We ran HSE06 + SOC on conduction electrons in AgScC₂O₆ (space group C2/c, No. 15) and found that its maximum PF/τ at 300 K is 14 ×10¹⁰ W/(m K² s), its maximum PF/τ at 600 K is 34 ×10¹⁰ W/(m K² s) and its maximum PF/τ at 900 K is 44 ×10¹⁰ W/(m K² s). We ran DFT-HSE06 on the XPS O 1s signal of ditellurium pentoxide (space group P2₁, No. 4) and found that its core-level binding energy referenced to the VBM is 527.52 eV. When OsY₂NaO₆ (space group P2₁/c, No. 14) is calculated with PBEsol+U, the ε(0) is 20. We ran DFT-r2SCAN on ordered Ge₀.₅Si₀.₅O₂ (space group P3₁21, No. 152) and found that its temperature derivative of the conduction band minimum energy at 300 K without thermal expansion is -0.52 meV/K, its conduction band edge shift due to zero-point motion in a fixed cell is -248 meV and its phonon-induced CBM shift at T = 300 K in a fixed cell is -342 meV.